- SiO2 on (001)-oriented Si, O atom (bonded to 2 Si at 1.61 to 1.62 Å with an angle of 132°; 4.5 Å from the defect's centre; 0.5 Å into the amorphous SiO2 from the interface) at In on Si's site with added H (charge 0; 3.2 Å into the Si from the interface) in a stack: HSE06 ΔSCF (remark: atoms' shifts narrowly missed their lab check; one small model of the interface) oxygen 1s binding energy minus its average over the interior of the amorphous SiO2 lacking the defect -0.85 eV
- amorphous oxide with a metal composition of In:Ga:Zn = 2:1:1, O atom (neighbours Ga at 1.83 Å (which has 4 O), In at 2.09 Å (5 O), In at 2.18 Å (6 O); 2.47 Å from the defect) at an O vacancy with one H 2.6 Å away (charge -1; as H on metal; the missing O was bonded to 3 In; the metals nearest to the vacant site are In at 1.7 Å, In at 1.8 Å, In at 2.3 Å, In at 3.1 Å and Ga at 3.4 Å): r2SCAN ΔSCF (remark: not checked against measurements; a learned potential made the glass; it may ionize in a larger cell; metals trap two of the electrons, and in HSE06 such forms are almost never as stable as charge +1; without the cell's charged background, about 0.2 eV higher per unit of positive charge) oxygen 1s core-level binding energy minus its mean value in the film without defects -0.48 eV
- hexagonal La2O3 (space group P-3m1), H_i-Y_La associate, charge -1, atom: O with 1 Y at 2.35 Å and 3 La at 2.35 to 2.39 Å, 2.4 Å from the defect: r2SCAN ΔSCF (remark: such values missed their lab check) O 1s BE shift referenced to the same crystallographic site in the pristine host -0.13 eV, O 1s binding energy minus its site-averaged value in the defect-free lattice 0.00 eV, O 1s BE shift due to initial-state effects, relative to the same lattice site in the pristine bulk -0.19 eV, final-state term of the O 1s CLS (referenced to the equivalent site in the defect-free bulk) 0.06 eV
- amorphous In-Ga-O with In:Ga = 2:1, O atom (neighbours In at 2.09 Å (which has 5 O), In at 2.11 Å (6 O), In at 2.28 Å (6 O), In at 2.46 Å (6 O)), defect-free, quenched sample 6: r2SCAN ΔSCF (remark: not checked against measurements; a learned potential made the glass) oxygen 1s core-level binding energy minus its mean value in the film without defects -0.53 eV